Simulation summary

Crystal & Symmetry & Theory & Remark & Highest optical phonon frequency at Γ [cm-1] \\
\hline
InBr2 & Pnna & r2SCANh & without LO-TO splitting & 240 \\
La$_{3}$BiO$_{7}$ & Cmcm & r2SCANh & without LO-TO splitting & 670 \\
BaSr$_{3}$Ti$_{4}$O$_{12}$ & P4/mmm & r2SCANh & without LO-TO splitting & 790 \\
CaNd$_{2}$ZrN$_{4}$ & Fmm2 & DFT-r2SCAN & without LO-TO splitting & 540 \\